Simulation summary

Crystal  Symmetry  System  Theory  Remark  Result
corundum (Al2O3)  -  pair made of germanium at the aluminum position and lanthanum at the aluminum position, charge state 0, total spin 1/2, approximate point group C1  PBEsol on HSE06 geometries  this charge is never the stable one  net spin on all the Al atoms 0.02 electrons; net spin on all the Ge atoms 0.37 electrons; net spin on all the La atoms 0.00 electrons; net spin on all the O atoms 0.61 electrons
w-AlN  -  pair made of boron at the aluminum position and oxygen at the nitrogen position, q = 0, S = 1/2, approximate Cs symmetry  DD-PBE0 on HSE06 geometries  -  net spin on all the Al atoms 0.26 electrons; net spin on all the B atoms 0.49 electrons; net spin on all the N atoms 0.25 electrons; net spin on all the O atoms 0.00 electrons
HfZrO4  Pc  pair made of aluminum at the zirconium position and tungsten at the hafnium position, polar orthorhombic polymorph, (001) planes occupied alternately by hafnium and zirconium, defect with net charge 0, electron spin 1/2 and symmetry close to C1  r2SCAN on HSE06 geometries  -  net spin on all the Al atoms 0.00 electrons; net spin on all the Hf atoms 0.02 electrons; net spin on all the O atoms 0.21 electrons; net spin on all the W atoms 0.73 electrons; net spin on all the Zr atoms 0.03 electrons